Compound, Symmetry, Case, Theory, Calculated Eg^dir [eV], Strain energy Es [meV per atom], Uniaxial stress σ (positive in tension) [GPa]
rhombohedral Al4CdSb4Se, R3m, "uniaxial strain ∥ [11-20]: +2.4%, transverse dimensions constant", hybrid DFT (HSE06), 1.432, 4.921, 2.264